- SrPb2SiCl2 (No. 12): HISS (remark: doubtful: the cell and its end members may not have kept one structure) mixing energy relative to Sr3SiCl2 and Pb3SiCl2 in the Immm structure -186.5 meV per atom
- SrPb5Si2Cl4 (C2/m): r2SCAN+SOC (remark: doubtful: it includes the strain energy of another functional's geometry) mixing energy relative to Sr3SiCl2 and Pb3SiCl2 in the Immm structure -88.59 meV per atom